First-principles data

| formula | space group | case | functional | Bader charge on a single O atom at 3.1 Å from the defect centre [e] | Bader charge on a single Hf atom at 3.2 Å from the defect centre [e] | Bader charge on a single O atom at 3.4 Å from the defect centre [e] | Bader charge on a single O atom at 3.8 Å from the defect centre [e] | Bader charge on a single O atom at 3.9 Å from the defect centre [e] | Bader charge on a single O atom at 4.1 Å from the defect centre [e] |
|---|---|---|---|---|---|---|---|---|---|
| monoclinic HfO2 | P21/c | La on Hf's site next to Zr on Hf's site, charge -1 | r²SCAN | -1.35 | 2.63 | -1.35 | -1.36 | -1.34 | -1.36 |